tetragonal AuAlZn (space group P4/nmm), (1,1) superlattice
functional: HSE06 hybrid DFT
calculated band gap: 0.00 eV

PtSn4-type IrSn4
functional: HSE06 hybrid DFT
remark: doubtful: it includes the strain energy of another functional's geometry
formation energy: -0.24 eV/atom

Ba2CPNI2 (space group Cm)
functional: DFT-LDA
volume: 31.7 Å³/atom

monoclinic ZrNbMo2SiGe (space group Pm), (1,1) superlattice
functional: HSE06 hybrid DFT
density of states within about 0.4 eV of the Fermi level: 0.463 states/eV per atom

CaLaCu2Ge4 (space group Amm2)
functional: r2SCAN meta-GGA
density: 6.305 g/cm³
mean distance to the nearest neighbour: 2.605 Å
lattice constant a: 4.138 Å
lattice constant b: 4.338 Å
lattice constant c: 17.51 Å
mean distance from Ge to its 3 nearest neighbours: 2.467 Å

orthorhombic BaSrMgZnN (space group Pmmm), (3,3) superlattice
functional: HSE12
volume: 26.0 Å³/atom

monoclinic HfZrTi2Se2Te6 (space group Pm), (2,2) superlattice
functional: rev-vdW-DF2
volume: 27.0 Å³/atom

orthorhombic ScCoBC (space group Pmm2), (2,2) superlattice
functional: DFT (PBEsol)
mean distance from B to its nearest neighbour: 1.624 Å

triclinic Ca2Mg2TaNbN6 (space group P1), (2,2) superlattice
functional: HSE06 hybrid DFT
calculated band gap: 2.34 eV

3R-MoS2 (space group R3m)
functional: PBEsol+DMFT
largest lasting moment of a d shell in the paramagnet: 0.022 μB
largest instantaneous moment of a d shell: 1.725 μB

SiS2, 2D form, 2L, θ = 180°, S atop S
functional: r2SCAN+D3(BJ)
ionization potential: 6.73 eV

hexagonal Zr3Sn (space group P6_3/mmc)
functional: r2SCAN-L
density of states within about 0.4 eV of the Fermi level: 0.963 states/eV per atom

orthorhombic Pb4Cd2Se3S3 (space group Pmmm), (1,1) superlattice
functional: TASK
calculated band gap: 1.24 eV

trigonal InSnBi (space group P3m1)
functional: PET-OMAD-S (machine-learned potential)
elastic constant C11: 67.10 GPa
elastic constant C12: 49.98 GPa
elastic constant C13: 37.87 GPa
elastic constant C33: 69.31 GPa
elastic constant C44: 0.84 GPa

trigonal Mg2Au4AlGa (space group P-3m1), (1,1) superlattice
functional: PET-OMAD-S (machine-learned potential)
shear modulus (Hill average): 39.63 GPa
Young's modulus (Hill average): 105.4 GPa
highest zone-centre vibration of the computed cell: 279.6 cm⁻¹
Poisson's ratio (Hill average): 0.330
longitudinal speed of sound in a polycrystal: 3.775 km/s
transverse speed of sound in a polycrystal: 1.903 km/s

tetragonal Sr2MgZnP2F2 (space group P-4m2), (1,1) superlattice
functional: mBJ
electron effective mass: 0.47 m_e